Computed values

Crystal, Space group, Method, Remark, Result
VNbBaO6, "P3, no. 143", DFT-r2SCAN, -, shear modulus 36.4 GPa; Young's modulus 95.8 GPa; Poisson ratio 0.32; density 4.69 g/cm³; hydrostatic bulk modulus 80.2 GPa; universal anisotropy index 2.0
Al2BaTeO6, "C2/c, no. 15", DFT-r2SCAN, -, bulk over shear modulus 1.62; longitudinal sound speed 5.12 km/s; transverse sound speed 2.98 km/s; mean sound speed 3.31 km/s; Debye temperature 400 K; minimum lattice thermal conductivity 1.0 W/(m K)
Al5Ru6Nb, "Cmmm, no. 65", DFT-r2SCAN, -, formation energy -0.73 eV per atom
SnNi2Ge, "Pbcm, no. 57", DFT-r2SCAN, -, shear modulus 45.6 GPa; Young's modulus 122 GPa; Poisson ratio 0.34; density 8.44 g/cm³; hydrostatic bulk modulus 120 GPa; universal anisotropy index 4.4
Nd3BeCrS7, P63, DFT-r2SCAN, -, electron density of states mass 5.3 m_e; effective density of conduction states at 300 K 3e+20 per cm³; distance to the next conduction band of its spin 0.00 eV; hole mass 1.0 m_e; hole density of states mass 1.1 m_e; effective density of valence states at 300 K 2.8e+19 per cm³
NiVP2, "Pnma, no. 62", DFT-r2SCAN, "metallic, and in good metals electrons carry most of the heat", bulk over shear modulus 1.63; longitudinal sound speed 7.60 km/s; transverse sound speed 4.41 km/s; mean sound speed 4.90 km/s; Debye temperature 633 K; minimum lattice thermal conductivity 1.7 W/(m K)
Fe2Ti3Sn(PO4)6, P1, r2SCAN+U, -, mean Bader charge (Fe) 1.56 e; mean Bader charge (Ti) 2.28 e; mean Bader charge (Sn) 2.75 e; mean Bader charge (P) 3.91 e; mean Bader charge (O) -1.51 e
RbAs4O6I, "P6/mmm, no. 191", r2SCAN+rVV10, -, mean electron effective mass 0.53 electron masses
ScCuAu4Al2, R-3m, DFT-r2SCAN, -, interband ε2 (3 eV) 11; interband ε2 (5 eV) 5.6
Mn2LaSr3O8, "Amm2, no. 38", r2SCAN+U, -, magnetisation 0.44 T; spin polarisation at Fermi level 100 %
Ga5Ni2Y4, "P2/m, no. 10", DFT-r2SCAN, -, colour CIELAB (L*) 79; colour CIELAB (a*) 2; colour CIELAB (b*) 6; colour CIELAB (C*) 6
Cr2NdSi2, "I4/mmm, no. 139", DFT-r2SCAN, -, formation energy -0.55 eV per atom